ordered Ba₀.₂₅Sr₀.₇₅TaIr [#107]; DFT (r2SCAN); E_f -0.43 eV/atom
C14 Laves phase TaV₂, neutral tantalum-site vacancy, supercell size: 36 atoms, chemical potential limit: Ta-rich; MS-PBEl (remark: doubtful: it includes the strain energy of another functional's geometry); formation energy 6.29 eV
Fr2TaCl6 [Fm-3m], (111) surface, 12.0 Å film; DFT (r2SCAN); density of states within about 0.2 eV of the Fermi energy 1.391 states/eV per atom
Sc₅MoN₆ [#12], (010) slab, thickness t = 14.0 Å; hybrid DFT (HSE06); work function φ 2.37 eV
Cu₁₅In₄ [#123], lead dopant on an indium site (site 1 of 2), Pb doping level: 25%; DFT (PBEsol); density of states within about 0.4 eV of the Fermi energy 0.319 states/eV per atom
MgAgCu₂ [#139], (100) slab, thickness t = 3.8 Å; SCAN+rVV10 (remark: doubtful: it includes the strain energy of another functional's geometry); surface energy σ 1.31 J/m2
HfTiBi [#62], neutral bismuth-site vacancy, supercell of 24 atoms; HISS; density of states within about 0.4 eV of the Fermi energy 0.496 states/eV per atom
AuCu₅Sn₃Bi₃ [#156], neutral gold antisite on the tin site (site 2 of 3), 36-atom supercell, referenced to the pure elements; mBEEF (remark: doubtful: it includes the strain energy of another functional's geometry); formation energy 0.49 eV
Fe3Al2Si3 [P-1], Tl substituting for Al (15-fold site), 1 in 8; optB86b-vdW; computed ε(lowest unoccupied) − ε(highest occupied) 0.184 eV
ordered Hf₀.₅Zr₀.₅TaSi [#107], (100) slab, thickness t = 9.5 Å; hybrid DFT (HSE06) (remark: doubtful: it includes the strain energy of another functional's geometry); surface energy σ 2.67 J/m2
SiC, sheet; hybrid DFT (HSE06); valence band maximum below the vacuum level 5.49 eV
La₈Si₅As [#82]; DFT (PBEsol); density of states within about 0.4 eV of the Fermi energy 0.675 states/eV per atom